{"formula": "gas-phase oxidative addition Ru(Me-amd)2(CO) + CH3CH2I → Ru(Me-amd)2(C2H5)I(CO)", "case": "Me-amd: N,N'-dimethylacetamidinate", "xc": "ωB97X-D3(BJ)", "remark": "the path may end in a higher isomer of the product", "d(C–I) of the broken bond in the product [Å]": 4.48, "Mayer bond order between the formerly bonded C and I atoms in the product": 0.00, "r(Ru–C) for the bond formed in the product [Å]": 2.17, "MBO(Ru–C) for the new bond in the product": 0.95, "r(Ru–I) for the bond formed in the product [Å]": 2.69, "MBO(Ru–I) for the new bond in the product": 0.98}
{"formula": "the transition state of the gas-phase oxidative addition Pt(acac)2 + CH3CH2I → Pt(C2H5)(acac)2I", "case": "singlet path; acac: acetylacetonate", "xc": "ωB97X-D3(BJ)", "bond-breaking C···I distance [Å]": 2.51, "Mayer bond order for the C-I bond being cleaved": 0.61, "Pt···C separation in the nascent bond [Å]": 2.49, "Mayer bond index for the forming Pt-C bond": 0.37, "Pt···I separation in the nascent bond [Å]": 2.56, "Mayer bond index for the forming Pt-I bond": 0.70}